DFT results

r2SCAN with half a core hole run on a-InGaZnO4 (low density, 5.24 g/cc), O atom (neighbours Zn at 1.94 Å (which has 4 O), Zn at 2.05 Å (4 O), In at 2.11 Å (4 O), In at 2.41 Å (6 O)), melt-quench model no. 4, without defects, 1 eV smearing, energy calibration from the experimental ZnO peak position (remark: not checked against measurements; a learned potential made the glass) finished: σ_peak (O K-edge absorption, 1st of 2 peaks) = 1.36 Mb, peak absorption cross section at the oxygen K edge (2nd peak out of 2) = 0.45 Mb